DFT results

crystal, space group, functional, remark, calculated band gap Eg [eV]
WNiP₂, "P6₃/mmc, no. 194", HSE06, -, 0.00
Ba₃NCl₃, "C2/m, no. 12", HSE06, -, 2.62
LaY₃Mg₆, "P2₁/m, no. 11", r2SCAN, -, 0.00
YbBr3, C2/m, r2SCAN+rVV10, -, 0.27
Ca₂(Se₂O₅)(SeO₃), "P1̄, no. 2", GW (G0W0@r2SCAN), -, 6.15
SrRh2Zn2, I4/mmm, r2SCAN, -, 0.00
KBa₂Os₃O₁₂, "R3̄m, no. 166", r2SCAN, -, 0.00
NaBi2OsO6, R3, HSE06, -, 2.09
LaAcCr₂O₈, "I4̄m2, no. 119", HSE06, -, 2.22
CoSbSe, "P2₁3, no. 198", HSE06, -, 1.22
PuH₂Cl₈, "P1̄, no. 2", HSE06, -, 1.43
SnVS₃, "Pnma, no. 62", HSE06, -, 0.00
C₁₁H₁₄Ag₂I₃NS₂, "P1̄, no. 2", HSE06, -, 2.97
ZnMnGa₄S₈, "C2, no. 5", HSE06, -, 3.39
K₃PrDy₂O₆, "C2/m, no. 12", HSE06, 4f levels left out, 5.31
YTa₃Se₆, "P6₃22, no. 182", HSE06, -, 0.80
K₂PdBr₅, "I4mm, no. 107", HSE06, -, 0.95
Sr₅Sn₂Te₂, "Cmce, no. 64", HSE06, -, 1.31
PuRuF₆, "P1̄, no. 2", HSE06, -, 2.32
argyrodite Li₆O(PO₄)Br, -, HSE06, -, 7.06
Cs₂(C₆HO₄Cl₂)₂(C₆H₂O₄Cl₂)·6H₂O, "P1̄, no. 2", HSE06, -, 2.04
Ag₂ScInS₄, "I4̄, no. 82", HSE06, -, 2.61
Li₄FeSiO₆, "C2, no. 5", HSE06, -, 3.40
V2Zn, Fmmm, r2SCAN, -, 0.00
Ba₃GaSe₄Cl, "Pnma, no. 62", HSE06, -, 3.70
Na₂Y₂NpS₆, "C2/m, no. 12", HSE06, -, 2.97
CoPdPtAu, "P4mm, no. 99", HSE06, -, 0.00
C₂₄H₂₂Cu₂I₂N₄, "P1̄, no. 2", HSE06, -, 3.31
BaRhIrSi₂, "I4̄m2, no. 119", HSE06, -, 0.00
BiCoSe, "Pmn2₁, no. 31", HSE06, -, 0.00
Ba₆La₂Fe₄O₁₅, "Cc, no. 9", HSE06, -, 3.87
MgPt₂Ag, "P4/mmm, no. 123", r2SCAN, -, 0.00